According to WC, InBi (indium bismuthide) (space group P4/nmm) ((100) biaxial strain, ε = +4.5%) (remark: doubtful) has a density of electronic states g(E) within roughly 0.2 eV on either side of the Fermi level of 0.316 states/eV per atom and a Fermi-surface average of vF of 6.224 10⁵ m/s.
According to vdW-DF3-opt1, CuSbTe2 (copper antimony ditelluride) (space group Cmmm) has a density of electronic states g(E) within roughly 0.2 eV on either side of the Fermi level of 0.493 states/eV per atom.
At the SevenNet-0 (machine-learned potential) level, AlZnCo2Pd2Ti2 (space group P-4m2) shows a softest optical mode frequency at q = 0 (negative if unstable) of 66.29 cm-1.
According to DFT-PBEsol, ST12 carbon has an elastic Debye temperature θD of 2165 K. Measurements on C (diamond, Fd-3m) find a Debye temperature of 1860 K (approximate value).